{"compound": "monoclinic Ca₆Se₅", "space_group": "C2/m, No. 12", "method": "r2SCAN+rVV10", "highest phonon frequency [cm-1]": 256, "mean phonon frequency [cm-1]": 151, "Debye temperature of the mean phonon frequency [K]": 290, "widest phonon gap [cm-1]": 0, "zero point energy [meV/atom]": 28.2, "isochoric specific heat at 298 K [J/(g K)]": 0.411}
{"compound": "monoclinic MnAlO(PO₄)", "space_group": "P2₁/c, No. 14", "method": "r2SCAN+U", "highest phonon frequency [cm-1]": 1219, "highest longitudinal phonon frequency at gamma [cm-1]": 1217, "mean phonon frequency [cm-1]": 488, "Debye temperature of the mean phonon frequency [K]": 937, "widest phonon gap [cm-1]": 110, "zero point energy [meV/atom]": 90.8}
{"compound": "orthorhombic AgBiZrS₄", "space_group": "Imma, No. 74", "method": "DFT-r2SCAN", "highest phonon frequency [cm-1]": 335, "highest longitudinal phonon frequency at gamma [cm-1]": 335, "mean phonon frequency [cm-1]": 172, "Debye temperature of the mean phonon frequency [K]": 329, "widest phonon gap [cm-1]": 0, "zero point energy [meV/atom]": 31.9}
{"compound": "triclinic Ba₂Te₃", "space_group": "P1̄, No. 2", "method": "r2SCAN+rVV10", "highest phonon frequency [cm-1]": 147, "highest longitudinal phonon frequency at gamma [cm-1]": 147, "mean phonon frequency [cm-1]": 80, "Debye temperature of the mean phonon frequency [K]": 153, "widest phonon gap [cm-1]": 0, "zero point energy [meV/atom]": 14.8}
{"compound": "monoclinic SmNbO₄ (samarium niobate)", "space_group": "C2/c, No. 15", "method": "DFT-r2SCAN", "highest phonon frequency [cm-1]": 839, "highest longitudinal phonon frequency at gamma [cm-1]": 839, "mean phonon frequency [cm-1]": 357, "Debye temperature of the mean phonon frequency [K]": 685, "widest phonon gap [cm-1]": 63, "zero point energy [meV/atom]": 66.4}
{"compound": "monoclinic ordered Sn₀.₂₅Ge₀.₇₅S", "space_group": "Pm, No. 6", "method": "r2SCAN+rVV10", "highest phonon frequency [cm-1]": 334, "highest longitudinal phonon frequency at gamma [cm-1]": 334, "mean phonon frequency [cm-1]": 172, "Debye temperature of the mean phonon frequency [K]": 330, "widest phonon gap [cm-1]": 45, "zero point energy [meV/atom]": 32.0}
{"compound": "monoclinic UCl₃F", "space_group": "C2/m, No. 12", "method": "r2SCAN+rVV10", "highest phonon frequency [cm-1]": 482, "highest longitudinal phonon frequency at gamma [cm-1]": 482}
{"compound": "monoclinic Ca₂VO₃(AsO₄)", "space_group": "Cm, No. 8", "method": "DFT-r2SCAN", "highest phonon frequency [cm-1]": 991, "highest longitudinal phonon frequency at gamma [cm-1]": 991, "mean phonon frequency [cm-1]": 386, "Debye temperature of the mean phonon frequency [K]": 741, "widest phonon gap [cm-1]": 298, "zero point energy [meV/atom]": 71.8}
{"compound": "cubic TiS2", "space_group": "Fd-3m", "method": "DFT-r2SCAN", "remark": "has imaginary modes; may be too low, without LO-TO splitting", "highest phonon frequency [cm-1]": 394}
{"compound": "tetragonal CuMg₂InS₄", "space_group": "I4̄2m, No. 121", "method": "DFT-r2SCAN", "highest phonon frequency [cm-1]": 405, "highest longitudinal phonon frequency at gamma [cm-1]": 402, "mean phonon frequency [cm-1]": 220, "Debye temperature of the mean phonon frequency [K]": 421, "widest phonon gap [cm-1]": 23, "zero point energy [meV/atom]": 40.9}
{"compound": "tetragonal TlSb₄F₁₃", "space_group": "I4̄, No. 82", "method": "DFT-r2SCAN", "highest phonon frequency [cm-1]": 584, "highest longitudinal phonon frequency at gamma [cm-1]": 584, "mean phonon frequency [cm-1]": 226, "Debye temperature of the mean phonon frequency [K]": 433, "widest phonon gap [cm-1]": 141, "zero point energy [meV/atom]": 42.0}
{"compound": "hexagonal Y₃AlTiS₇", "space_group": "P6₃, No. 173", "method": "DFT-r2SCAN", "remark": "may be too low, without LO-TO splitting", "highest phonon frequency [cm-1]": 484}
{"compound": "orthorhombic NaInBr₄", "space_group": "P2₁2₁2₁, No. 19", "method": "r2SCAN+rVV10", "highest phonon frequency [cm-1]": 249, "highest longitudinal phonon frequency at gamma [cm-1]": 249, "mean phonon frequency [cm-1]": 106, "Debye temperature of the mean phonon frequency [K]": 203, "widest phonon gap [cm-1]": 23, "zero point energy [meV/atom]": 19.7}
{"compound": "GaBF4", "space_group": "Pnma", "method": "DFT-r2SCAN", "highest phonon frequency [cm-1]": 1153, "highest longitudinal phonon frequency at gamma [cm-1]": 1153, "mean phonon frequency [cm-1]": 377, "Debye temperature of the mean phonon frequency [K]": 724, "widest phonon gap [cm-1]": 232, "zero point energy [meV/atom]": 70.2}
{"compound": "AlH3", "space_group": "R-3c", "method": "DFT-r2SCAN", "highest phonon frequency [cm-1]": 2069, "mean phonon frequency [cm-1]": 935, "Debye temperature of the mean phonon frequency [K]": 1795, "widest phonon gap [cm-1]": 488, "zero point energy [meV/atom]": 174.0, "isochoric specific heat at 298 K [J/(g K)]": 1.27}
{"compound": "triclinic GaPSeS₃", "space_group": "P1, No. 1", "method": "DFT-r2SCAN", "highest phonon frequency [cm-1]": 566, "highest longitudinal phonon frequency at gamma [cm-1]": 566, "mean phonon frequency [cm-1]": 245, "Debye temperature of the mean phonon frequency [K]": 471, "widest phonon gap [cm-1]": 90, "zero point energy [meV/atom]": 45.6}